r²SCAN+U+rVV10 run on SrFeCl4 [I4122] finished: formation enthalpy = -2.0 eV atom⁻¹
r²SCAN run on Sr6RhAg2 [P21/c] finished: formation enthalpy = -0.2 eV atom⁻¹
r²SCAN+U run on A-site-ordered perovskite EuCu3Fe4O12 finished: formation enthalpy = -1.5 eV atom⁻¹
r²SCAN run on Hg5O4Br2 [Ibam] finished: formation enthalpy = -0.5 eV atom⁻¹